DFT results

formula; space group; system; theory; remark; result
reaction of H3O⁺(aq) with the ZrO2 model cluster Zr(OH)3-OZr(OH)3 that hydrolyzes the Zr–O bond; -; 6 more waters included explicitly, 1 mol dm⁻³ etchant, proceeds by hydrolysis; ωB97M-V/SMD//B3LYP-D4; "this method missed its lab check; includes the metal's uptake of water; the metal may hold too few waters; forms with a further bridge, which can be much lower, were left out"; "Gibbs energy of the reactant complex relative to the separated reactants (25 °C) -138.9 kJ/mol; Gibbs energy of the transition state relative to the separated reactants (Zr-O forms and Zr-O breaks, 25 °C) -75.7 kJ/mol; Gibbs energy of the product complex relative to the separated reactants (25 °C) -108.3 kJ/mol"
BN; F-43m; Cr_B defect, charge -2, spin 5/2, about Td symmetry, nucleus: B with 4 N at 1.55 to 1.57 Å, 3.61 Å from the atom with the most spin, mean of 6 alike; PBEsol on HSE06 geometries; -; "isotropic ¹¹B hyperfine coupling a -0.10 MHz; axial ¹¹B hyperfine coupling b (A∥ = a + 2b) 0.44 MHz; quadrupole coupling eQVzz/h of ¹¹B -0.22 MHz; net spin on the atom (in its Voronoi cell) 0.007 electrons"
Ga vacancy decorated with H near the interface of an Al2SiO5 overlayer on GaN(0001); -; in the GaN, 3.5 Å away from interface 1 with Al2SiO5, gallium face (0001); HISS; "one site in one model; the defect moves or rebonds away from this site; includes a wider rearrangement of the stack; the same calculation in HSE06 missed its lab check"; transition level above valence band of GaN (+2/-1) 1.95 eV
wurtzite AlN; P63mc; Fe_Al defect, charge +1, spin 2, about C3v symmetry, nucleus: Al with 4 N at 1.87 to 1.95 Å, 3.12 Å from the atom with the most spin, mean of 3 alike; r²SCAN on HSE06 geometries; -; "quadrupole coupling eQVzz/h of ²⁷Al 6.05 MHz; net spin on the atom (in its Voronoi cell) 0.009 electrons"
alpha-Al2O3; R-3c; C_Al defect, net spin moment: 0 μB for charge +1, 1 μB for charge 0; HISS; this method missed its lab check; "transition level above valence band (+1/0) 5.34 eV; transition level below conduction band (+1/0) 4.10 eV"
W(110) with half a monolayer of O adsorbed at three-fold hollows in a (2×1) pattern; -; adsorbed product of the step H2O → OH* + H* (H2O dissociates at a bond to H), surface concentration Γ = 0.88 nm⁻²; r²SCAN on r²SCAN+rVV10 geometries; the product may have lower forms; work function with the adsorbate 4.79 eV
amorphous In-Ga-Zn-O (In:Ga:Zn = 3:2:1); -; "O atom (bonded to 1 In, 1 Ga and 1 Zn; 2.73 Å from the defect) at an O vacancy (charge +2; the missing O was bonded to 1 In, 2 Ga and 1 Zn; nearest metals In at 2.3 Å, Ga at 2.3 Å, Ga at 2.4 Å, Zn at 2.9 Å and Ga at 3.0 Å)"; r2SCAN meta-GGA; "not checked against measurements; a learned potential made the glass; without the cell's charged background, about 0.2 eV higher per unit of positive charge; with the core hole its sign may differ"; "initial-state O 1s binding-energy shift (relative to its element's mean in the defect-free film) -0.04 eV; initial-state O 1s binding-energy shift (relative to the same atom without the defect) 0.33 eV"
5-cation-layer free-standing R3 HfO2(111) slab; -; hkl with respect to a = 5.1 Å, b = 5.1 Å, c = 5.1 Å, both surfaces with 1 adsorbed HF per 44 Å² supercell, surfaces named by the as-cut polarization direction; r²SCAN+rVV10; "not checked against measurements; the film left that phase as it relaxed, and what it became depends on the search"; "mean bond length of OH bound to 2 cations (at the polarization's positive face) 2.22 Å; mean Bader charge of OH bound to 2 cations (at the polarization's positive face) -0.69 e"
amorphous ternary oxide containing gallium and zinc in a mole ratio of 1 to 1; -; "Zn atom (bonded to 4 O; 3.83 Å from the defect) at an O vacancy (charge 0; the missing O was bonded to 1 Ga and 3 Zn; nearest metals Zn at 1.4 Å, Zn at 1.8 Å, Zn at 2.1 Å, Ga at 2.2 Å and Ga at 3.5 Å)"; r2SCAN meta-GGA; "not checked against measurements; a learned potential made the glass; with the core hole its sign may differ"; "initial-state Zn 1s binding-energy shift (relative to its element's mean in the defect-free film) 0.34 eV; initial-state Zn 1s binding-energy shift (relative to the same atom without the defect) 0.00 eV"
gas-phase conversion of Ti(CH3CH(CH3)O)4 to Ti(CH3CH(CH3)O)3(SiH3) by SiH4 with elimination of CH3CH(CH3)OH; -; -; PBE0-D3(BJ)//ωB97X-D3(BJ); not checked against measurements; reaction enthalpy at 298 K 128.0 kJ/mol
SiO2 model cluster Si(OH)3-OSi(OH)3 at the first transition state of its silicon–oxygen bond cleavage by HF in aqueous medium; -; "6 further explicit waters, etchant at 1 mol/L, associative path; at this point: Si-F forms"; B3LYP-D4/C-PCM; -; "Si-O distance (bond to the leaving group) 1.622 Å; magnitude of the imaginary frequency 183 cm-1; Si-F distance (forming bond) 2.227 Å; angle between the forming bond and the bond to the leaving group 85 degrees"
amorphous In-Ga oxide (In:Ga = 1:5); -; "O atom (bonded to 3 Ga; to 1 In and 3 Ga without the defect; 3.93 Å from the defect) at an O vacancy (charge +2; the missing O was bonded to 1 In and 2 Ga; nearest metals Ga at 2.5 Å, In at 2.7 Å, In at 3.4 Å, Ga at 3.6 Å and Ga at 3.7 Å)"; LAK on r²SCAN geometries; "such values missed their lab check; a learned potential made the glass; includes a lasting rearrangement of the glass"; quadrupole coupling C_Q of ¹⁷O 5.11 MHz
amorphous ternary oxide containing indium and zinc in a mole ratio of 2 to 1; -; "O atom (bonded to 1 In and 3 Zn; 2.81 Å from the defect) at an O vacancy holding two H (charge +2; as one H on metal and a hydroxyl; the missing O was bonded to 1 In and 2 Zn; nearest metals Zn at 1.7 Å, In at 2.1 Å, Zn at 2.5 Å, In at 3.4 Å and In at 3.5 Å)"; r2SCAN meta-GGA; "not checked against measurements; a learned potential made the glass; without the cell's charged background, about 0.2 eV higher per unit of positive charge; with the core hole its sign may differ"; "initial-state O 1s binding-energy shift (relative to its element's mean in the defect-free film) 0.02 eV; initial-state O 1s binding-energy shift (relative to the same atom without the defect) 0.32 eV"
Mo substituting for Si at the (113) twin boundary in C54 TiSi2; -; 1.4 solute atoms per nm², with a the shortest axis and c the longest; r2SCAN meta-GGA; -; "shortest Mo-Si distance 2.62 Å; shortest Mo-Ti distance 2.65 Å; Bader charge of the Mo solute 0.09 e; expansion normal to the boundary, relative to the clean one 0.06 Å"
bare Al(111); -; "band of the antisymmetric Mo-F stretch of F bonded to Al and Mo (mixed with the motion of the slab's own bonds; 2 modes per cell) at the reacting site after the step MoF6 → MoF5* + F*, 1.1 nm² cell"; DFT (PBEsol); "not checked against measurements; the product may have lower forms; less sure, as it couples to atoms that were held"; infrared intensity (per cell, field normal to the surface) 0.5 km/mol
Zn-doped Σ3 (112)[1-10] symmetric tilt grain boundary of fcc Rh; -; occupying Rh lattice sites, 2.83 solutes per nm²; r2SCAN meta-GGA; -; "shortest Zn-Rh distance 2.59 Å; Bader charge of the Zn solute 0.49 e; expansion normal to the boundary, relative to the clean one -0.02 Å"
gaseous ScH(iPr)2; -; name: hydridodiisopropylscandium; ωB97X-D3(BJ); -; "Sc-H distance (center to ligand) 1.865 Å; Sc-C distance (center to ligand) 2.131 Å; C-Sc-C angle 122 degrees; C-Sc-H angle 119 degrees"
Al6Re; Cmcm; stoichiometric composition; r²SCAN + transition-state theory with r²SCAN vibrations; "this method missed its lab check on diffusion in compounds; a lower path may exist"; "Arrhenius activation energy at 300 °C of the net-transport (not tracer) diffusivity of Al (along b) 1.95 eV; log10 of the net-transport (not tracer) diffusivity of Al in cm²/s at 100 °C (along b) -28.1; log10 of the net-transport (not tracer) diffusivity of Al in cm²/s at 300 °C (along b) -18.9; log10 of the net-transport (not tracer) diffusivity of Al in cm²/s at 400 °C (along b) -16.3; prefactor of the net-transport (not tracer) diffusivity of Al (along b) 0.02 cm²/s; activation volume of the net-transport (not tracer) diffusivity of Al (along b) 0.65 atomic volumes"
SiH3SiH2 on Si-terminated tetragonal MoSi2(112) with 7.3 preadsorbed O atoms per nm²; -; 1.24 nm² surface supercell; rev-vdW-DF2; "the surface itself rearranges; the layer rearranges into a lower form than its reference; may include a further rebuilding of the surface"; "net Bader charge on the adsorbate 0.13 e; work function change on adsorption -0.08 eV"
amorphous ternary oxide containing gallium and zinc in a mole ratio of 1 to 5; -; "O atom (of a hydroxyl; neighbours Zn at 2.06 Å (which has 4 O), Zn at 2.14 Å (5 O), Ga at 2.15 Å (5 O); H at 0.970 Å; 0.97 Å from the defect) at interstitial H (charge +1; as a hydroxyl; nearest metals Zn at 2.5 Å, Zn at 2.5 Å, Ga at 2.7 Å, Zn at 2.9 Å and Zn at 3.3 Å)"; r2SCAN meta-GGA; "not checked against measurements; a learned potential made the glass; without the cell's charged background, about 0.2 eV higher per unit of positive charge; with the core hole its sign may differ"; "initial-state O 1s binding-energy shift (relative to its element's mean in the defect-free film) 1.47 eV; initial-state O 1s binding-energy shift (relative to the same atom without the defect) 1.55 eV"
Ge(110), with one H on each top Ge atom; -; etch step (*Ge)(*GeH)2GeH + HF(g) + H2O(g) → (*GeH)2GeHF + *GeH + H2O(g) (HF breaking the Ge-Ge back bond, with H2O as the proton's relay), 1.36 nm² cell; rev-vdW-DF2//r²SCAN+rVV10; not checked against measurements; "co-adsorption energy of both molecules before reaction (negative if bound) -0.66 eV; reaction energy (from the separated reactants to the separated products) 0.18 eV; reaction energy (from the separated reactants to the adsorbed products, before desorption) 0.12 eV; desorption energy of the gaseous product 0.06 eV"
CH3CH2OH(a) → CH3CH2O(a) + H(a) on Ru(0001) precovered with 1.3 2,4-dimethylpentadienyl/nm²; -; 1.59 nm² cell, dmpd: 2,4-dimethylpentadienyl; harmonic transition-state theory on RPBE//rev-vdW-DF2; -; log10 of the backward rate constant in s⁻¹ (300 °C, per site at unit coverages) 4.7
polar o-ZrO2 with 12.5% of the cations replaced by Ce; -; on a (001) polar-phase template at +2% epitaxial strain, in its own energetically favored orientation, one Zr28Ce4O64 quasirandom configuration; r²SCAN+rVV10; -; "effective coordination number of Ce 6.7; mean bond length of Ce 2.285 Å; effective coordination number of Zr 6.5; mean bond length of Zr 2.155 Å; effective coordination number of O 3.3; mean bond length of O 2.167 Å"
zincblende InP; -; (Be_In–V_P) defect complex, ground-state configuration in each charge state; r2SCAN meta-GGA; -; "lowest principal value of the elastic dipole (positive if it expands the crystal) (charge +2, Fermi level at the valence band top) 0.3 eV; middle principal value of the elastic dipole (positive if it expands the crystal) (charge +2, Fermi level at the valence band top) 0.3 eV; highest principal value of the elastic dipole (positive if it expands the crystal) (charge +2, Fermi level at the valence band top) 4.2 eV"
oxygen-vacancy–hydrogen complex near the interface of an amorphous Hf0.5Zr0.5O2 film on amorphous SiO2; -; within non-crystalline Hf0.5Zr0.5O2, 0.3 Å from interface no. 1; HSE06 hybrid DFT; "one site in one model; a lower structure may be missing; the passivant doesn't stay bonded at the defect; includes a wider rearrangement of the stack; not checked against measurements"; binding energy (positive if bound) relative to interstitial H 4.0 Å into the amorphous SiO2 (Fermi level at the VBM of amorphous Hf0.5Zr0.5O2) 0.63 eV
product complex in the RuCl(CO)3 + SiCl4 abstraction channel of the gas-phase RuCl2(CO)3 + SiCl3 reaction; -; spin multiplicity 2; ωB97X-D3(BJ); -; "entropy at 298 K and 1 bar relative to the separated reactants -171.5 J/(mol K); total Hirshfeld charge on the first reactant's atoms -0.14 e; net spin population on the first reactant's atoms 0.99"
reaction of F⁻ with the GeH(GeH3)F–H cluster model of Ge that breaks the Ge–H bond in water; -; associative pathway, 3 additional explicit waters, etchant concentration 1 mol/L; B3LYP-D4/C-PCM; "this method missed its lab check; a lower path may exist; ωB97M-V's barriers for Ge and SiGe are far above those from measured etch rates"; Gibbs energy rise at 25 °C (between the two points that set ωB97M-V's barrier) 165.4 kJ/mol
CH2 adsorbed on Si-terminated PtSi(011) (axes b < a < c) precovered with 3.8 CH3 per nm²; -; 1.58 nm² surface supercell; r²SCAN+rVV10//rev-vdW-DF2; the same calculation in rev-vdW-DF2 missed its lab check on clean surfaces; formation energy (against CH4(g) and H2(g)) 0.86 eV
structurally rearranged, initially clean (001) face of monoclinic ZrO2 that has adsorbed 5.6 HCl molecules per square nanometer; -; surface unit cell of 1.07 nm²; r²SCAN+rVV10; a rebuilt layer, which a real surface needn't reach; "mean Bader charge before the modification (surface O bonded to 1 H of the added atoms) -1.24 e; mean Bader charge after the modification (surface O bonded to 1 H of the added atoms) -1.29 e; mean length of the intact back bonds to Zr before the modification (surface O bonded to 1 H of the added atoms) 1.968 Å; mean length of the intact back bonds to Zr after the modification (surface O bonded to 1 H of the added atoms) 2.093 Å"
In2O3 (amorphous); -; "In atom (neighbours O at 2.12, 2.23, 2.24, 2.25, 2.45 and 2.52 Å; H at 1.91 Å; nearest metal In at 3.22 Å; 1.91 Å from the defect) at interstitial H (charge -1; as H on metal; nearest metals In at 1.9 Å, In at 2.0 Å, In at 2.8 Å, In at 3.3 Å and In at 3.6 Å)"; HSE06 ΔSCF on r²SCAN geometries; "not checked against measurements; a learned potential made the glass; usually not the lowest form at this charge; without the cell's charged background, about 0.2 eV higher per unit of positive charge"; core-level In 3d binding-energy shift (relative to its element's mean in the defect-free film) -0.18 eV
diamond cubic Si; -; (Ga_Si–S_Si) defect complex, charge 0, spin 1/2, about C3v symmetry, nucleus: Ga with 3 Si at 2.38 Å and 1 S at 2.59 Å, part of the defect, 4.0 Å from the atom with the most spin; HSE06 hybrid DFT; "probably depends on the cell's size; the isotropic part lacks core polarization"; "isotropic ⁶⁹Ga hyperfine coupling a 6.97 MHz; axial ⁶⁹Ga hyperfine coupling b (A∥ = a + 2b) 5.15 MHz"
InAlP2 (P-4m2) with Si on 6.25% of the In sites (6.8×10²⁰ cm⁻³); -; ordered alloy, periodic array of neutral dopants, at the undoped r2SCAN lattice; r2SCAN meta-GGA; "not checked against measurements; rough, as the carriers share unlike valleys"; "mean linear lattice strain if the cell were freed -0.370 %; lattice strain along c if the cell were freed -0.235 %; lattice strain perpendicular to c if the cell were freed -0.437 %; linear lattice strain per dopant density -5.43 Å³; computed change in the band gap from the dopants' lattice strain alone -0.026 eV"